Q: What does PBE0@PBE give for BaSrZr$_2$O$_6$ in P4/mmm, No. 123?
A: The theoretical band-gap energy is 5.76 eV.